Calculated properties

At the r²SCAN+U level, SnVF4 (Cmmm) shows an enthalpy of formation of -2.58 eV atom⁻¹.

According to r2SCAN meta-GGA, NpCm2O6 (P-3m1) has an enthalpy of formation of -3.38 eV atom⁻¹.

At the r²SCAN+rVV10 level, La2Si2I (Imma) shows an enthalpy of formation of -1.08 eV atom⁻¹.

According to r²SCAN+U, TlBi2FeO6 (P21/c) has an enthalpy of formation of -1.27 eV atom⁻¹.

At the r2SCAN meta-GGA level, SrCu3O4 (Pm-3n) shows an enthalpy of formation of -1.29 eV atom⁻¹.

According to r2SCAN meta-GGA, Ca2Pt2In3Ge (Cm) has an enthalpy of formation of -0.80 eV atom⁻¹.

At the r²SCAN+rVV10 level, C14H10Cu2N6O (Pc) shows an enthalpy of formation of 0.04 eV atom⁻¹.

At the r²SCAN+rVV10 level, CsKHgS2 (Cmme) shows an enthalpy of formation of -0.98 eV atom⁻¹.

According to r²SCAN+rVV10, FrLi2I3 (P-4m2) has an enthalpy of formation of -1.48 eV atom⁻¹.

According to r2SCAN meta-GGA, YCo2Ga (R-3m) has an enthalpy of formation of -0.23 eV atom⁻¹.

At the r2SCAN meta-GGA level, In2CrTeO8 (Cmmm) shows an enthalpy of formation of -1.64 eV atom⁻¹.

According to r2SCAN meta-GGA, Mg6AuZn (I4/mmm) has an enthalpy of formation of -0.17 eV atom⁻¹.

At the r2SCAN meta-GGA level, Ba2SrAu3 (P-3m1) shows an enthalpy of formation of -0.75 eV atom⁻¹.

At the r2SCAN meta-GGA level, MgCo4Al8 (I4/mmm) shows an enthalpy of formation of -0.31 eV atom⁻¹.

According to r2SCAN meta-GGA, Ti8MnSi2 (Immm) has an enthalpy of formation of -0.33 eV atom⁻¹.

According to r²SCAN+U, ZnMn3O6 (P21/c) has an enthalpy of formation of -1.84 eV atom⁻¹.